Simulation summary

cubic ZrSc6S8 (Fm-3m), neutral S self-interstitial, 30-atom supercell, elemental reference states by r²SCAN+SOC (remark: doubtful: it includes the strain energy of another functional's geometry) → formation energy 2.28 eV